First-principles data

When fourfold O beside Sn and Nb in HfO2 at Δμ(O) = −3 eV is calculated with VASP (PBEsol, Makov-Payne) (remark: Fermi level 2 eV below the conduction edge), the defect formation energy is -0.110 eV.